* aqueous-phase Si–H scission of SiH(OH)$_{2}$-H by the OH⁻ ion, 3 further explicit waters, etchant at 1 mol/L, associative path: LC-ωPBE-D3(BJ)/SMD//B3LYP-D4 (remark: this method missed its lab check) ΔG‡ at 25 °C (maximum rise in G from the reactants or any prior minimum) 48.4 kJ mol⁻¹, lg(k/s⁻¹) per bond from Eyring theory at 25 °C and c(etchant) = 1 mol/L 4.3
* an extra Co atom in amorphous Si4O5N2, charge 0, mean over cells' lowest sites: r2SCAN (remark: a learned potential made the glass; charge or spin leaves the guest in some cells) electrons lost by Co according to Bader charge analysis 0.56 e, total magnetic moment 1 μB